DFT results

- V_O near the SiO2/Si3N4 interface, 2.6 Å into the amorphous SiO2 from interface 2, at a site bonded to 2 Si: HSE06 hybrid DFT (remark: one site in one model) total spin magnetic moment (q = +1) 1 Bohr magnetons, minimum silicon–silicon separation across the vacancy in the +1 charge state 3.45 Å, highest Hirshfeld atomic spin density, on Si, q = +1 0.65 Bohr magnetons
- substitutional O on the Cl site in freestanding BiOCl monolayer: HSE06 hybrid DFT (remark: such sites, shapes and spins missed their lab check) total spin moment, charge state +2 1 Bohr magnetons, total spin moment, charge state +1 0.0 Bohr magnetons, total spin moment, charge state 0 1 Bohr magnetons, total spin moment, charge state -1 0.0 Bohr magnetons